DFT results

crystal & space group & theory & μ$_{0M}$ [T] & electron spin polarisation at ε$_{F}$ [%] \\
\hline
monoclinic Ba$_{4}$LaPt$_{3}$O$_{12}$ & C2/m & DFT-r2SCAN & 0.036 & -69 \\